Q: What does r2SCAN on HSE06 geometries give for an oxygen–titanium divacancy in rutile (TiO2) (charge -1, spin 1/2, about C1 symmetry, nucleus: Ti with 6 O at 1.75 to 2.14 Å, 1.98 Å from the atom with the most spin) (remark: this charge is never the stable one; in a test radical the isotropic part was over 25% off the all-electron value)?
A: The ⁴⁷Ti isotropic hyperfine coupling constant is 6.50 MHz and the anisotropic HFCC b(⁴⁷Ti) in A∥ = A_iso + 2b is 0.26 MHz.

Task: estimate the DD-PBE0 on HSE06 geometries result for an interstitial titanium atom in 4H-SiC (4H polytype, charge +1, spin 3/2, about C3v symmetry, nucleus: Ti with 6 C at 2.12 to 2.34 Å and 6 Si at 2.22 to 2.47 Å, part of the defect and with the most spin) (remark: transition-metal guests' couplings missed their lab check; much of the isotropic part may be the PAW potential's error; the orbital term is left out, and may be large).
Answer: ⁴⁷Ti isotropic hyperfine coupling constant 16.4 MHz

Task: estimate the PBEsol on HSE06 geometries result for an interstitial titanium atom in beta-Si3N4 (P63/m, #176) (charge +2, spin 1, about S6 symmetry, nucleus: Ti with 6 N at 2.39 Å, part of the defect and with the most spin) (remark: transition-metal guests' couplings missed their lab check; much of the isotropic part may be the PAW potential's error; the orbital term is left out, and may be large).
Answer: ⁴⁷Ti isotropic hyperfine coupling constant 30.1 MHz

Task: estimate the DD-PBE0 on HSE06 geometries result for the titanium vacancy in tetragonal SrTiO3 (I4/mcm, #140) (charge -3, spin 1/2, about C1 symmetry, nucleus: Ti with 6 O at 1.85 to 2.07 Å, 3.94 Å from the atom with the most spin) (remark: this charge is never the stable one; some of the distortion may be the host's own).
Answer: ⁴⁷Ti isotropic hyperfine coupling constant 1.00 MHz, anisotropic HFCC b(⁴⁷Ti) in A∥ = A_iso + 2b -0.32 MHz, quadrupole coupling constant eQV_zz/h for titanium-47 -8.00 MHz and atomic spin population (Voronoi partitioning) -0.006 electrons